{"formula": "bare Ru(0001)", "case": "C atom (bonded to H and 2 C, and to Ru of the surface; C-C 1.44 to 1.45 Å, C-surface Ru 2.42 Å) of intact adsorbed Mo(C6H6)2, coverage 0.99 per nm²", "xc": "r2SCAN+rVV10", "remark": "partly dissociated, with a bond stretched by over 18%; at best metastable, as a reacted form is lower", "bond length d(C-H) [Å]": 1.10, "vertical position with respect to the top non-H surface atom prior to adsorption [Å]": 2.0}
{"formula": "OH-terminated α-Al₂O₃(0001) with terminal and bridging OH densities of 5.1 and 5.1 nm⁻², respectively", "case": "C atom (in C3H9Si; bonded to 3 H and Si; one of 3 alike) of the adsorbed product of the step O-H* + SiMe3(NMe2) → O-SiMe3* + HNMe2, 0.73 nm⁻² coverage", "xc": "r2SCAN+rVV10", "remark": "the product may have lower forms", "bond length d(C-H) [Å]": 1.09, "bond length d(C-Si) [Å]": 1.87, "vertical position with respect to the top non-H surface atom prior to adsorption [Å]": 2.1}
{"formula": "amorphous HfO2 with 6.7 OH per nm²", "case": "C atom (in C9H21O3Ti; bonded to 3 H and C; one of 6 alike) of the adsorbed product of the step O-H* + Ti(OiPr)4 → O-Ti(OiPr)3* + iPrOH, coverage 0.84 per nm²", "xc": "r2SCAN+rVV10", "remark": "one small patch, and a learned potential made the glass; the product may have lower forms", "bond length d(C-H) [Å]": 1.09, "C-C bond distance [Å]": 1.52, "vertical position with respect to the top non-H surface atom prior to adsorption [Å]": 3.3}
{"formula": "clean MgO(100) slab", "case": "C atom (bonded to 3 H and Si; one of 2 alike) of intact adsorbed SiMe2(NMe2)2, 0.71 nm⁻² coverage", "xc": "r2SCAN+rVV10", "bond length d(C-H) [Å]": 1.09, "bond length d(C-Si) [Å]": 1.86, "vertical position with respect to the top non-H surface atom prior to adsorption [Å]": 3.3}